DFT results

At the RPBE level, Sc on Al's site paired with one Al vacancy in Al2Sc (Fd-3m) (remark: the same calculation in r2SCAN missed its lab check on diffusion in compounds) shows an activation barrier for hopping of 0.89 eV and a sum of defect formation energy and migration barrier, stoichiometric crystal at 300 °C of 3.29 eV.
At the ωB97M-V//ωB97X-D3(BJ) level, the ionizing collision of an electron with a free OsH4 molecule producing OsH3 + H⁺ + 2e (remark: not checked against measurements) shows an Eth (thermochemical, 0 K) of 16.38 eV.
According to ωB97M(2)//PBE0-D3(BJ), the gas-phase reaction NCCHO → HCN + CO (remark: not checked against measurements) has a molar reaction enthalpy at 298 K of -32.0 kJ mol⁻¹.
According to ωB97M-V/C-PCM//B3LYP-D4, strained SiO2 etching by HF2⁻(aq) (ring cluster SiF2O(SiH2O), Si-O bond broken at SiF2-O) (3 further explicit waters, etchant at 1 mol/L, associative path) (remark: this method missed its lab check) has a Δ‡G at 25 °C (greatest increase from the reactants or any preceding local minimum) of 42.1 kJ mol⁻¹ and a base-10 logarithm of the per-bond Eyring rate in s⁻¹ at 25 °C and an etchant concentration of 1 mol L⁻¹ of 5.4.
At the rev-vdW-DF2 level, the reaction Ti(NH2)CpCl3* → TiCp(NH)Cl3* + H* on N/Ti-terminated TiN(100) shows a dTS(N-H), breaking bond of 1.40 angstrom, an imaginary frequency of the transition state (magnitude, rigid slab) of 1459 1/cm, a net QTAIM charge on the adsorbate in the transition state of -0.96 e and a ΔE_ZPE‡ for the forward reaction of -0.15 eV.
According to transition-state theory on r2SCAN+rVV10, the reaction N-H* + Hf(NMe2)4 → N-Hf(NMe2)3* + HNMe2 (Hf(NMe2)4 = tetrakis(dimethylamido)hafnium) at a full inhibitor layer of acetic acid (bound by AcOH + NH2* → C2H3O2* + NH3; 4.3 per nm²) on amorphous Si3N4 with 4.3 NH2 and 4.3 NH per nm² (1.16 nm² cell, gas at 10 Pa) (remark: not checked against measurements; its edge-sharing tetrahedra may be unusually reactive; one patch of a glass that a learned potential made; the slab has a lower form; with estimated vibrations) has an Arrhenius parameter Ea for the rate constant from the adsorbed state at 250 °C of 1.39 eV, a log10 of the frequency factor for reaction of the adsorbed molecule in s⁻¹ at 250 °C of 9.1, a log10(k/s⁻¹) from the adsorbed state at 250 °C of -4.2, a decadic logarithm of the reverse reaction rate constant, k in s⁻¹, at 250 °C of 8.4 and a lg of the reactive collision probability at the surface at 250 °C of -16.0.
At the optB88-vdW//rev-vdW-DF2 level, SiCH3 on Si-terminated CoSi2(111) (remark: the same calculation in rev-vdW-DF2 missed its lab check) shows a formation energy E_f with respect to gaseous CH4, SiH4 and H2 of -0.32 eV.
At the ωB97M-V/SMD//B3LYP-D4 level, the aqueous Si(OH)3-SnH3 + HF reaction (Si–Sn cleavage, SiGeSn cluster model) (3 further explicit waters, etchant at 1 mol/L, associative path) (remark: this method missed its lab check) shows a contribution of the gas-phase electronic energy to Δ‡G at T = 25 °C of -2.9 kJ mol⁻¹, a continuum solvation contribution to the Gibbs energy of activation at 25 °C of -4.2 kJ mol⁻¹, a ZPE part of the Gibbs barrier (25 °C) of 8.8 kJ mol⁻¹, a thermal correction to ΔH‡ at 25 °C (ZPE not included) of -0.9 kJ mol⁻¹ and a −TΔS‡ at 25 °C of 52.2 kJ mol⁻¹.
At the HSE06 level, a Ga vacancy near the interface of Al2O3 on GaN(0001) (6.1 Å into the GaN from interface 1, the Ga face, (0001), of GaN against Al2O3, at a site bonded to 4 N) (remark: one site in one model; the defect moves or rebonds away from this site) shows a net spin polarization N↑ − N↓ in charge state +3 of 0.00 Bohr magnetons and a R_min(N-N) across the vacancy (charge +3) of 1.26 angstrom.
At the r2SCAN+rVV10 level, a freestanding (101)-oriented ZrO2 thin film 8 cation layers thick, cut from the ferroelectric orthorhombic Pca2_1 phase (polar axis c, at +1.5% biaxial strain, bare) (remark: not checked against measurements) shows an in-plane σ_bulk parallel to the 5.14 Å cell edge at the same strain (σ > 0 in tension) of 5.88 GPa, a normal stress in the film plane at 90° to the 5.14 Å cell edge for bulk material under identical strain (compression negative) of 4.41 GPa and an absolute in-plane shear stress of the equally strained bulk along the 5.14 Å lattice vector of 0.04 GPa.
According to HSE06 on r2SCAN geometries, an O atom (bonded to 3 In at 2.08 to 2.25 Å) in amorphous In-Ga-Zn oxide (In:Ga:Zn = 2:1:1) (defect-free, quenched sample 6) (remark: such values missed their lab check; a learned potential made the glass) has a nuclear quadrupole coupling constant C_Q of ¹⁷O of 3.83 MHz.
At the r2SCAN level, zinc-blende SiC (3C, F-43m) with 3.12% B substitution on the Si sublattice (1.5×10²¹ dopants/cm³) (periodic array of neutral dopants, at the undoped r2SCAN lattice, no spin-orbit coupling) (remark: the same calculation in HSE06 missed its lab check) shows a hole optical effective mass of 0.711 mₑ and a bare plasma energy of 1.71 eV.
At the rev-vdW-DF2 level, the reaction CH3C(CH2)CH2* → tmm* + H* on Si-terminated tetragonal MoSi2(112) (tmm: trimethylenemethane) (remark: not checked against measurements) shows a ΔrE for separately adsorbed species of -0.18 eV.
According to r2SCAN + spin-orbit coupling + Boltzmann transport with a constant mean free path, TiRuSi (Ima2) (r2SCAN structure, axes c < a < b) (remark: the same calculation in r2SCAN missed its lab check; a component's sign depends on the scattering that is assumed; so anisotropic that a polycrystal's value can lie far from the mean) has an ordinary low-field Hall coefficient RH for B ∥ a at 295 K (negative for electrons) of 0.040 ×10⁻¹⁰ m³/C, an ordinary low-field Hall coefficient RH for B ∥ b at 295 K (negative for electrons) of 5.89 ×10⁻¹⁰ m³/C, an ordinary weak-field Hall coefficient at 295 K with the field along the c axis (negative for electron-like carriers) of -12.0 ×10⁻¹⁰ m³/C and a directional mean of the ordinary Hall coefficient for ωcτ ≪ 1 at 295 K (RH < 0 for electrons) of -2.01 ×10⁻¹⁰ m³/C.
According to HSE06 ΔSCF on r2SCAN+rVV10 geometries, a C atom (in a molecule with no bond to the surface; bonded to 2 H, C and P) of intact adsorbed BuPO3H2 on amorphous SiO2 surface at a coverage of 4.1 OH per nm² (coverage 0.69 per nm²) (remark: its lab check passed, but had no case like this; one small patch, and a learned potential made the glass; the surface is metastable, as it has a lower form) has a C 1s core ionization energy (relative to the vacuum level of the surface with no adsorbate, calibrated using one experimental peak) of 290.49 eV.
At the r2SCAN level, a Ga atom (bonded to 5 O; 2.16 Å from the defect) at an O vacancy (charge +2; the missing O was bonded to 3 Ga; nearest metals Ga at 2.2 Å, Ga at 2.3 Å, Ga at 2.7 Å, Ga at 3.3 Å and Ga at 3.8 Å) in amorphous Ga2O3 (remark: not checked against measurements; a learned potential made the glass; without the cell's charged background, about 0.2 eV higher per unit of positive charge; with the core hole its sign may differ) shows an initial-state Ga 1s core-level binding energy shift relative to the Ga average in the defect-free film of 0.45 eV and a change in the atom's initial-state Ga 1s binding energy on introducing the defect of 0.63 eV.